Computed values

substitutional fluorine impurity (F_O) in amorphous InGaZnO4, parent site O, CN = 4: Ga (2.02 Å), In (2.11, 2.16, 2.29 Å) by HISS (remark: a learned potential made the glass; not checked against measurements; one site in one model) -> ΔE_rxn of O vacancy filling (½F2 reference, charge 0 → +1, EF = EC, negative when favored) -4.89 eV, ΔE_rxn of O vacancy filling (½F2 reference, charge +2 → +1, EF = EC, negative when favored) -4.67 eV
single F-for-O substitution in an amorphous oxide with cation composition In:Ga:Zn = 1:1:2, on a threefold-coordinated O site with Ga (1.80, 1.88 Å) and Zn (1.96 Å) neighbors in the pristine host by HSE06 (remark: a learned potential made the glass; not checked against measurements; one site in one model) -> ΔE_rxn of O vacancy filling (½F2 reference, charge 0 → +1, EF = EC, negative when favored) -3.91 eV, ΔE_rxn of O vacancy filling (½F2 reference, charge +2 → +1, EF = EC, negative when favored) -4.03 eV
one F atom replacing one O atom in amorphous In-Ga oxide (In:Ga atomic ratio 1:5), 3-fold O site, pre-defect bonds to Ga of 1.80/1.85/1.95 Å by HSE06 (relaxed in HSE06) (remark: a learned potential made the glass; not checked against measurements; one site in one model) -> ΔE_rxn of O vacancy filling (½F2 reference, charge 0 → +1, EF = EC, negative when favored) -3.58 eV, ΔE_rxn of O vacancy filling (½F2 reference, charge +2 → +1, EF = EC, negative when favored) -5.58 eV
one F atom replacing one O atom in amorphous In-Zn oxide (In:Zn atomic ratio 1:2), at an O site originally bonded to Zn at 1.95 Å, In at 2.15 Å, In at 2.23 Å, Zn at 2.46 Å, In at 2.48 Å by HSE06 (remark: a learned potential made the glass; not checked against measurements; one site in one model) -> ΔE_rxn of O vacancy filling (½F2 reference, charge 0 → +1, EF = EC, negative when favored) -4.90 eV, ΔE_rxn of O vacancy filling (½F2 reference, charge +2 → +1, EF = EC, negative when favored) -3.19 eV
one F atom replacing one O atom in amorphous In-Ga oxide (In:Ga atomic ratio 2:1), averaged over 3 sites where the replaced O was coordinated by 2 In and 2 Ga by HSE06 (remark: a learned potential made the glass; not checked against measurements; the sites that gave a value needn't be typical) -> ΔE_rxn of O vacancy filling (½F2 reference, charge 0 → +1, EF = EC, negative when favored) -4.56 eV
single F-for-O substitution in an amorphous oxide with cation composition In:Ga:Zn = 10:1:1, averaged over sites by r²SCAN (remark: a learned potential made the glass; not checked against measurements) -> ΔE_rxn of O vacancy filling (½F2 reference, charge +2 → +1, EF = EC, negative when favored) -4.25 eV
single Cl-for-O substitution in an amorphous oxide with cation composition In:Ga:Zn = 5:1:3, O site originally coordinated by Ga (1.79 Å), Zn (1.88 Å) and In (2.10 Å) by HISS (remark: a learned potential made the glass; not checked against measurements; one site in one model) -> ΔE_rxn of O vacancy filling (½Cl2 reference, charge 0 → +1, EF = EC, negative when favored) -1.22 eV, ΔE_rxn of O vacancy filling (½Cl2 reference, charge +2 → +1, EF = EC, negative when favored) -1.22 eV
one F atom replacing one O atom in amorphous In-Ga oxide (In:Ga atomic ratio 3:1), on a threefold-coordinated O site with Ga (1.81, 1.99 Å) and In (2.10 Å) neighbors in the pristine host by r²SCAN (remark: a learned potential made the glass; not checked against measurements; one site in one model) -> ΔE_rxn of O vacancy filling (½F2 reference, charge 0 → +1, EF = EC, negative when favored) -4.72 eV, ΔE_rxn of O vacancy filling (½F2 reference, charge +2 → +1, EF = EC, negative when favored) -4.04 eV